DFT results

Task: estimate the DFT (r2SCAN) result for NbWIrPt in Pmmm.
Answer: Pt 5d orbital occupancy per atom 8.7 and mean energy of the filled platinum 5d states measured from the Fermi level -4.47 eV